DFT results

* ruthenium metal (#194), interstitial F (F(i)): r2SCAN (remark: not checked against measurements) formation energy relative to the most stable F site 1.27 eV
* Ru in place of Ni at the Σ = 9 (221) symmetric tilt grain boundary (tilt axis [1-10]) in CsCl-type NiAl, solute coverage of one atom per 0.74 nm²: RPBE (remark: not checked against measurements) solute segregation energy to the energetically preferred site from a substitutional site in bulk NiAl (negative if bound) 0.07 eV
* interstitial O in non-crystalline InGaZnO4, at a site where it rests at charge 0 as a peroxide ion, with O bonded to Ga at 1.95 Å, In at 2.29 Å, and O bonded to Ga at 1.90 Å, Zn at 1.97 Å, Fermi level at the conduction band minimum, against ½O2: HSE06 (relaxed in HSE06) (remark: a learned potential made the glass; not checked against measurements, and a related check on crystals missed; one site in one model) formation energy in charge state 0 0.90 eV, formation energy in charge state -1 0.62 eV, formation energy in charge state -2 -0.81 eV
* gas-phase reaction GeCl3(NH2) → GeCl3 + NH2: r²SCAN-D4//PBE0-D3(BJ) (remark: not checked against measurements) bond dissociation enthalpy at 298 K 324.1 kJ mol⁻¹
* CF on the bare copper (111) surface, molecular adsorption, coverage 1.14 nm⁻²: RPBE (remark: the same calculation in r2SCAN+rVV10 missed its lab check) adsorption energy E_ads (negative = exothermic) -2.90 eV
* gaseous Zr(SH)4, name: tetrakis(sulfanyl)zirconium: binary-encounter-Bethe (BEB) theory on Hartree-Fock orbitals with an ωB97M-V threshold (remark: not checked against measurements; Hartree-Fock's electronic state may differ from DFT's) ionization rate constant Kiz for Maxwellian electrons at Te = 2 eV 6.3e-16 m³/s, ionization rate constant Kiz for Maxwellian electrons at Te = 3 eV 5.1e-15 m³/s, ionization rate constant Kiz for Maxwellian electrons at Te = 5 eV 3.2e-14 m³/s, ionization rate constant Kiz for Maxwellian electrons at Te = 10 eV 1.5e-13 m³/s
* amorphous In2O3, O atom (bonded to 4 In at 2.10 to 2.29 Å), defect-free, quenched sample 4: HSE06 on r²SCAN geometries (remark: such values missed their lab check; a learned potential made the glass) oxygen-17 quadrupolar coupling C_Q 2.38 MHz
* thermal ALD of RuSi on Ru/Si-terminated CsCl-type RuSi(110) from Ru(acac)2(CO)2, then SiH3N(CH3)2, doses: 10 Pa for 2 s then 100 Pa for 10 s, with 5 s purges, acac: acetylacetonate: a mean-field microkinetic model on optB88-vdW//rev-vdW-DF2 (worse than guessing on published processes) (remark: this model missed its lab check; the model has no sink for the precursor's carbon, so any that stays limits growth; saturation is unsure, as dense layers rebuild the surface; no growth of RuSi, with solid C favoured; that may be false, as this functional puts deposition too far uphill) net Ru deposition per ALD cycle at 100 °C 0.00 atoms/nm², net Si deposition per ALD cycle at 100 °C 0.00 atoms/nm², net Ru deposition per ALD cycle at 200 °C 0.00 atoms/nm², net Si deposition per ALD cycle at 200 °C 0.00 atoms/nm²
* two-atom system of uncharged Ga and Rh in free space, lowest state found, referenced to the free atoms: scalar-relativistic LDA (remark: not checked against measurements) interatomic potential energy U(r) at r = 1.3 Å 32.35 eV, interatomic potential energy U(r) at r = 1.4 Å 18.13 eV, interatomic potential energy U(r) at r = 1.5 Å 9.154 eV, interatomic potential energy U(r) at r = 1.6 Å 3.509 eV, interatomic potential energy U(r) at r = 1.8 Å -2.123 eV, interatomic potential energy U(r) at r = 2 Å -3.982 eV
* gas-phase reaction Ba(MeCp)2 → Ba(MeCp) + MeCp: a collision-limit estimate on CCSD(T)//PBE0-D3(BJ) (remark: not checked against measurements) log10 of an upper bound on the high-pressure rate constant in s⁻¹ at 200 °C -19.8, log10 of an upper bound on the high-pressure rate constant in s⁻¹ at 300 °C -12.9, log10 of an upper bound on the high-pressure rate constant in s⁻¹ at 400 °C -8.0
* bare Mo(110) vs. amorphous Si3N4 (4.3 nm⁻² NH2, 4.3 nm⁻² NH), initial uptake of MoCl5 after the inhibitor benzenethiol (100 Pa; a layer with a one-molecule gap in each cell wherever it stays), gas-phase precursor at a pressure of 10 Pa: transition-state theory on optB88-vdW//r²SCAN+rVV10 (no better than guessing on published processes) (remark: r2SCAN+rVV10 missed its lab check on sticking probabilities; first steps on ideal surfaces, not a film's selectivity; one patch of a glass that a learned potential made; the slab has a lower form; this approach missed its lab check on selectivity; uptake on Mo(110) may be too high; uptake on Si3N4 may be too high) log10[uptake rate on Mo(110) / uptake rate on Si3N4] at 250 °C 0.0, log10[uptake rate on Mo(110) / uptake rate on Si3N4] at 400 °C 0.2, log10[uptake rate on Mo(110) / uptake rate on Si3N4] at 550 °C 0.9
* N2 molecule at an interstitial site in amorphous InGaZnO with an In:Ga:Zn ratio of 1:4:1, EF = E_CBM, with respect to N2(g), site bordering a void, geometry at charge 0: N2 molecule, one N with d(N–Zn) = 2.44 Å, the other without metal bonds: HSE06 (relaxed in HSE06) (remark: a learned potential made the glass; not checked against measurements; without dispersion; one site in one model) formation energy in charge state 0 1.11 eV
* bare W(110), Mo atom (in ClMo; bonded to Cl, and to 4 W of the surface) of the adsorbed product of the step MoCl3* → MoCl2* + Cl* (earlier: MoCl5 dissociates at its bond to Cl, then the fragment gives Cl to the face), coverage 0.88 per nm²: r²SCAN ΔSCF on r²SCAN+rVV10 geometries (remark: not checked against measurements; one Cl had left the Mo atom beforehand, which the equation doesn't show; the product may have lower forms; less sure for a transition metal in a compound) Mo 3d5/2 chemical shift ΔEB referenced to Mo with 6 C neighbours in hexacarbonylmolybdenum vapour after adding the work function of the surface without the adsorbate -2.72 eV, initial-state part of the Mo 3d5/2 shift (relative to Mo bonded to 6 C in gaseous hexacarbonylmolybdenum, after adding the adsorbate-free surface's work function) 0.34 eV, final-state (screening) part of the Mo 3d5/2 shift (relative to Mo bonded to 6 C in gaseous hexacarbonylmolybdenum, after adding the adsorbate-free surface's work function) -3.06 eV
* non-crystalline In–Ga–Zn oxide with [In]:[Ga]:[Zn] = 2:1:1, In atom (bonded to 5 O; to 6 O without the defect; 2.42 Å from the defect) at an O vacancy (charge +2; the missing O was bonded to 3 In and 1 Zn; nearest metals In at 2.2 Å, In at 2.2 Å, In at 2.4 Å, Zn at 2.9 Å and In at 3.6 Å): LAK on r²SCAN geometries (remark: such values missed their lab check, which had only other elements; a learned potential made the glass; includes a lasting rearrangement of the glass) ¹¹⁵In NMR quadrupolar coupling parameter C_Q 317 MHz
* a 6-atom Au cluster on Mo(110), unreacted with the surface: r²SCAN+rVV10 (remark: this method missed its lab check) energy of the heaped or upright form less the flat-lying form 0.94 eV
* m-HfO2 (111) slab in vacuum (P21/c, 5 cation layers), +1.5% in-plane biaxial strain, unpassivated: one-shot HSE06 on r²SCAN+rVV10 orbitals and geometries (remark: not checked against measurements; the k-mesh can miss a band edge) ionisation potential averaged over the two faces 7.84 eV, mean of the top- and bottom-surface EAs 2.10 eV, calculated Eg (counting any surface states) 5.74 eV